DFT results

harmonic transition-state theory on rev-vdW-DF2 run on surface reaction CH₃CH(CH₃)OH(ads) → CH₃CH(CH₂)OH(ads) + H(ads) on Rh(111) precovered with 1.9 ethylcyclopentadienyl groups per nm², 1.57 nm² cell (remark: this method missed its lab check on clean surfaces' barriers; any barrier to entering the layer is left out; may be too fast, as any rise to the separated fragments isn't counted) finished: log10 of the reaction probability per collision from the gas (300 °C, if the layer doesn't block it) = -4.0
harmonic transition-state theory on RPBE//rev-vdW-DF2 run on bond-breaking step CH₃CH₂OH* → CH₃CH₂O* + H* on iodine-precovered molybdenum (110), 5.3 I nm⁻², 1.12 nm² cell (remark: the layer rearranges into a higher form than its reference, and a lower one may exist; any barrier to entering the layer is left out) finished: log10 of the reaction probability per collision from the gas (300 °C, if the layer doesn't block it) = -9.2
harmonic transition-state theory on RPBE//rev-vdW-DF2 run on surface reaction H₂O* → OH* + H* over Ru(0001) at a chd coverage of 1.9 per nm², 1.59 nm² cell, chd: 1,3-cyclohexadiene (remark: any barrier to entering the layer is left out) finished: log10 of the reaction probability per collision from the gas (300 °C, if the layer doesn't block it) = -7.4
harmonic transition-state theory on RPBE//rev-vdW-DF2 run on reaction SiH3N(CH3)2* → N(CH3)2* + SiH3* on Si-terminated PtSi(011) (axes b < a < c) precovered with 5.1 F per nm², 1.58 nm² cell (remark: the surface itself rearranges; the layer rearranges into a higher form than its reference, and a lower one may exist; any barrier to entering the layer is left out; may be too fast, as any rise to the separated fragments isn't counted) finished: log10 of the reaction probability per collision from the gas (300 °C, if the layer doesn't block it) = -20.7
harmonic transition-state theory on RPBE//rev-vdW-DF2 run on bond-breaking step CH₃OH* → CH₂OH* + H* on oxygen-precovered iridium (111), 9.7 O nm⁻², 1.03 nm² cell (remark: the barrier may be too high, as the path starts above the reactants' lowest state; the layer rearranges into a higher form than its reference, and a lower one may exist; the search may have missed a lower arrangement of the layer) finished: log10 of the reaction probability per collision from the gas (300 °C, if the layer doesn't block it) = -16.7
harmonic transition-state theory on rev-vdW-DF2 run on reaction Ni(iPr-dad)2* → Ni(CH3CH(CH3)NCHCHNC(CH3)CH3)(iPr-dad)* + H* on Ni/Si-terminated NiSi(111) precovered with 2.6 H per nm², 1.54 nm² cell, iPr-dad: 1,4-diisopropyl-1,4-diazabutadiene (remark: this method missed its lab check on clean surfaces' barriers; any barrier to entering the layer is left out; may be too fast, as any rise to the separated fragments isn't counted) finished: log10 of the reaction probability per collision from the gas (300 °C, if the layer doesn't block it) = 0.0
harmonic transition-state theory on RPBE//rev-vdW-DF2 run on formation of N(CH₃)₂* and SiH₃* from SiH₃N(CH₃)₂* on the Si-terminated (101̄2) face of NbSi₂ precoated with silicon at 13.7 at./nm², 1.53 nm² cell (remark: the layer has a lower arrangement that the search missed; the surface itself rearranges) finished: log10 of the reaction probability per collision from the gas (300 °C) = -11.4
harmonic transition-state theory on rev-vdW-DF2 run on the reaction Al(C2H5)3* → Al(C2H5)2* + C2H5* on Al-terminated θ-CuAl2(001) precovered with 2.2 Me-amd per nm², 1.83 nm² cell, Me-amd: N,N'-dimethylacetamidinate (remark: this method missed its lab check on clean surfaces' barriers; the layer has a lower arrangement that the search missed; the barrier may be too high, as the path starts above the reactants' lowest state; the saddle has no imaginary mode on a rigid slab; the layer rearranges into a higher form than its reference, and a lower one may exist; may be too fast, as any rise to the separated fragments isn't counted) finished: log10 of the reaction probability per collision from the gas (300 °C, if the layer doesn't block it) = -2.1
harmonic transition-state theory on optB88-vdW//rev-vdW-DF2 run on the reaction RuF5* → RuF4* + F* on Ru/Si-terminated CsCl-type RuSi(110) precovered with 4.1 I per nm², 0.97 nm² cell (remark: the same calculation in rev-vdW-DF2 missed its lab check on clean surfaces' barriers; the layer rearranges into a higher form than its reference, and a lower one may exist; no saddle, as the path falls straight to the products; may be too fast, as any rise to the separated fragments isn't counted) finished: log10 of the reaction probability per collision from the gas (300 °C, if the layer doesn't block it) = 0.0